Computed values

| Compound | Space group | Case | Functional | Work function Φ [eV] |
|---|---|---|---|---|
| NiCuZn2 | Pmmm | (110) surface, 6.3 Å film | vdW-DF-C09 | 4.5 |